amorphous InGaZnO4 (cooled at 3 K/ps), Zn atom (bonded to 5 O at 1.99 to 2.19 Å), defect-free, quenched sample 8 / r²SCAN with semicore states (remark: such values missed their lab check; a learned potential made the glass) / QCC C_Q for Zn-67: -16.7 MHz